Calculated properties

MnFe$_{7}$B$_{4}$ (space group No. 35) by r²SCAN => net spin moment 1.46 μB/atom